1. SnZnTe₂, neutral Sn vacancy (VSn) in a sheet, 36 atoms/cell: HISS (remark: doubtful) work function Φ 6.35 eV
2. CaAs (space group P6̄2m): BEEF-vdW DOS within ~0.4 eV of EF 0.102 states/eV per atom
3. NiPdSi₂ (space group P4mm): r2SCAN+rVV10 V/N 12.7 Å³ per atom
4. IrPdPtAgO6 (space group R3): MS1 DOS within ~0.4 eV of EF 0.565 states/eV per atom, mixing energy relative to IrPt₂AgO₆ and IrPd₂AgO₆ in the R3 structure 13.14 meV atom⁻¹
5. Pb₃S₂Br₂ (space group C2/m), (001) facet, slab thickness = 7.6 Å: PBEsol electron affinity 3.85 eV
6. LaPtBN (space group P4/nmm), Zr substituting for La, 1 in 8: r2SCAN+SOC DOS within ~0.4 eV of EF 0.283 states/eV per atom
7. TiIrAu (space group C2/m), (100) facet, slab thickness = 8.7 Å: r2SCAN+SOC (remark: doubtful: it includes the strain energy of another functional's geometry) surface energy 1.99 J/m²
8. Ra₂TeH₂ (space group I4/mmm): PBEsol calculated electronic band gap 1.68 eV
9. NbCuSn (space group Pnma), (010) facet, slab thickness = 3.9 Å: PBEsol DOS within ~0.2 eV of EF 0.672 states/eV per atom
10. Hf3Ti2In, (010) film, about 13 Å thick ({110} on the underlying tetragonal axes), with Al for the outermost Ti: PBEsol DOS within ~0.2 eV of EF 1.304 states/eV per atom
11. Pt₅B₂ (space group P1̄), neutral native Pt interstitial (Ptᵢ), 28 atoms/cell: HSE06 DOS within ~0.4 eV of EF 0.325 states/eV per atom
12. V₂WRh (space group P4/mmm), (110) facet, slab thickness = 4.3 Å: LDA (remark: doubtful: it includes the strain energy of another functional's geometry) surface energy 2.95 J/m²
13. NbCoCuIn (space group F4̄3m), (110) facet, slab thickness = 6.5 Å: HSE06 calculated electronic band gap 0.00 eV
14. Ta₃W₂ (space group I4/mmm), substitutional Re on the W site (ReW), 1/10 substitution: rev-vdW-DF2 DOS within ~0.4 eV of EF 0.862 states/eV per atom
15. MoPt₂Si₃ (space group Pmc2₁): PBEsol+DMFT largest lasting magnetic moment of any d shell in the paramagnetic regime 0.062 μ_B, maximum instantaneous local moment of a d shell 1.678 μ_B
16. V₆GeSb (space group Pm3̄): AM05 DOS within ~0.4 eV of EF 1.159 states/eV per atom
17. MgZn₂N₂ (space group P3̄m1): HSE06 calculated electronic band gap 1.46 eV
18. HfSe (space group P6₃/mmc), neutral Se vacancy (VSe), selenium-rich, 36 atoms/cell: MACE-MPA-0 (machine-learned potential) defect formation energy 3.27 eV
19. YB₄ (space group P4/mbm), (101) facet, slab thickness = 6.9 Å: r2SCAN mean nearest-neighbour (NN) spacing 1.857 Å, film thickness measured between the outermost atomic centers 6.303 Å, shortest nearest-neighbor distance 1.537 Å
20. Au2AgSn4 (space group R-3m), Ga substituting for Sn (4-fold site), 6.25% Ga: LDA DOS within ~0.4 eV of EF 0.392 states/eV per atom
21. AuCr₄GaS₈ (space group F4̄3m), neutral Cr vacancy (VCr), 28-atom supercell, elemental reference states: PBEsol (remark: not the ground state) defect formation energy 2.77 eV
22. SnSb₂Te₄ (space group R3̄m), substitutional Pt on the Sn site (PtSn), 1/4 substitution: rVV10 (remark: doubtful) ΔE_sub 1.16 eV
23. Ti4FeNi (space group Cmmm), (100) surface, 8.4 Å film: HISS (remark: doubtful: it includes the strain energy of another functional's geometry) surface energy 2.24 J/m²
24. Rb₃PdF₅ (space group P4/mbm), substitutional Br on the F site (BrF) (next to 4 Rb), 1/20 substitution: r2SCAN ΔE_sub 2.12 eV